Task: estimate the HSE06 result for Cu incorporated on the Si sublattice (Cu_Si) in 4H-SiC (on the hexagonal site of Si, net spin 2 μB at charge -1 and 1 μB at charge -2) (remark: such values missed their lab check).
Answer: energy released on relaxing charge state -1 from the equilibrium geometry of charge state -2 to its own 0.27 eV, electron–phonon coupling strength (Huang–Rhys factor) in charge state -1, from the geometry of charge state -2 4.3, effective harmonic phonon energy of the q = -1 potential energy curve in the -1/-2 configuration coordinate diagram 52 meV, energy released on relaxing charge state -2 from the equilibrium geometry of charge state -1 to its own 0.28 eV, electron–phonon coupling strength (Huang–Rhys factor) in charge state -2, from the geometry of charge state -1 4.3 and effective harmonic phonon energy of the q = -2 potential energy curve in the -1/-2 configuration coordinate diagram 53 meV

Q: What does DD-r2SCAN give for a pair made of a N-site vacancy and Ge incorporated on the Si sublattice (V_N–Ge_Si) in beta-Si3N4 (on the N site with 3 Si neighbours at a mean 1.74 Å, net spin 1 μB at charge -2 and 0 μB at charge -3, in a metastable form at charge -2) (remark: it has rearranged away from the named sites; such values missed their lab check)?
A: The energy released on relaxing charge state -2 from the equilibrium geometry of charge state -3 to its own is 1.09 eV, the electron–phonon coupling strength (Huang–Rhys factor) in charge state -2, from the geometry of charge state -3 is 28, the effective harmonic phonon energy of the q = -2 potential energy curve in the -2/-3 configuration coordinate diagram is 33 meV, the energy released on relaxing charge state -3 from the equilibrium geometry of charge state -2 to its own is 1.15 eV, the electron–phonon coupling strength (Huang–Rhys factor) in charge state -3, from the geometry of charge state -2 is 29 and the effective harmonic phonon energy of the q = -3 potential energy curve in the -2/-3 configuration coordinate diagram is 34 meV.

Task: estimate the HISS result for Pt on Si's site next to Sn on Si's site in diamond cubic Si [Fd-3m] (net spin 0 μB at charge +2 and 1 μB at charge +1) (remark: such values missed their lab check).
Answer: energy released on relaxing charge state +2 from the equilibrium geometry of charge state +1 to its own 0.15 eV, electron–phonon coupling strength (Huang–Rhys factor) in charge state +2, from the geometry of charge state +1 11, effective harmonic phonon energy of the q = +2 potential energy curve in the +2/+1 configuration coordinate diagram 14 meV, energy released on relaxing charge state +1 from the equilibrium geometry of charge state +2 to its own 0.17 eV, electron–phonon coupling strength (Huang–Rhys factor) in charge state +1, from the geometry of charge state +2 12 and effective harmonic phonon energy of the q = +1 potential energy curve in the +2/+1 configuration coordinate diagram 14 meV

Q: What does HISS give for a pair made of H in an interstitial position and C incorporated on the O sublattice (H_i–C_O) in monoclinic HfO2 [P21/c] (on the O site with 3 Hf neighbours at a mean 2.08 Å, net spin 1 μB at charge +2 and 0 μB at charge +1) (remark: it has rearranged away from the named sites; one charge is never the lowest (negative U); such values missed their lab check)?
A: The energy released on relaxing charge state +2 from the equilibrium geometry of charge state +1 to its own is 1.24 eV, the electron–phonon coupling strength (Huang–Rhys factor) in charge state +2, from the geometry of charge state +1 is 29, the effective harmonic phonon energy of the q = +2 potential energy curve in the +2/+1 configuration coordinate diagram is 38 meV, the energy released on relaxing charge state +1 from the equilibrium geometry of charge state +2 to its own is 1.21 eV, the electron–phonon coupling strength (Huang–Rhys factor) in charge state +1, from the geometry of charge state +2 is 29 and the effective harmonic phonon energy of the q = +1 potential energy curve in the +2/+1 configuration coordinate diagram is 36 meV.

Q: What does r²SCAN give for a pair made of an Al-site vacancy and Be incorporated on the Al sublattice (V_Al–Be_Al) in AlN (net spin 1 μB at charge -1 and 0 μB at charge -2) (remark: the spin is unsure; may be a broken-symmetry spin state; the pair isn't bound at some charges; such values missed their lab check)?
A: The energy released on relaxing charge state -1 from the equilibrium geometry of charge state -2 to its own is 0.51 eV, the electron–phonon coupling strength (Huang–Rhys factor) in charge state -1, from the geometry of charge state -2 is 6.9, the effective harmonic phonon energy of the q = -1 potential energy curve in the -1/-2 configuration coordinate diagram is 60 meV, the energy released on relaxing charge state -2 from the equilibrium geometry of charge state -1 to its own is 0.49 eV, the electron–phonon coupling strength (Huang–Rhys factor) in charge state -2, from the geometry of charge state -1 is 6.3 and the effective harmonic phonon energy of the q = -2 potential energy curve in the -1/-2 configuration coordinate diagram is 63 meV.

Task: estimate the HSE06 result for Zn incorporated on the La sublattice (Zn_La) in hexagonal La2O3 [P-3m1] (net spin 0 μB at charge -1 and 1 μB at charge -2) (remark: one charge is never the lowest (negative U); such values missed their lab check).
Answer: energy released on relaxing charge state -1 from the equilibrium geometry of charge state -2 to its own 1.60 eV

Task: estimate the HSE06 result for a vacancy of In in CuAu-I ordered InGaAs2 [P-4m2] (net spin 2 μB at charge -1 and 1 μB at charge -2) (remark: such values missed their lab check).
Answer: energy released on relaxing charge state -1 from the equilibrium geometry of charge state -2 to its own 0.14 eV, electron–phonon coupling strength (Huang–Rhys factor) in charge state -1, from the geometry of charge state -2 13, effective harmonic phonon energy of the q = -1 potential energy curve in the -1/-2 configuration coordinate diagram 10 meV, energy released on relaxing charge state -2 from the equilibrium geometry of charge state -1 to its own 0.17 eV, electron–phonon coupling strength (Huang–Rhys factor) in charge state -2, from the geometry of charge state -1 15 and effective harmonic phonon energy of the q = -2 potential energy curve in the -1/-2 configuration coordinate diagram 11 meV

Q: What does DD-r2SCAN give for a pair made of an As-site vacancy and Si incorporated on the Ga sublattice (V_As–Si_Ga) in GaAs (net spin 0 μB at charge 0 and 1 μB at charge -1) (remark: the same atoms are lower as another defect; such values missed their lab check)?
A: The energy released on relaxing charge state 0 from the equilibrium geometry of charge state -1 to its own is 0.34 eV, the electron–phonon coupling strength (Huang–Rhys factor) in charge state 0, from the geometry of charge state -1 is 29, the effective harmonic phonon energy of the q = 0 potential energy curve in the 0/-1 configuration coordinate diagram is 11 meV, the energy released on relaxing charge state -1 from the equilibrium geometry of charge state 0 to its own is 0.51 eV, the electron–phonon coupling strength (Huang–Rhys factor) in charge state -1, from the geometry of charge state 0 is 41 and the effective harmonic phonon energy of the q = -1 potential energy curve in the 0/-1 configuration coordinate diagram is 12 meV.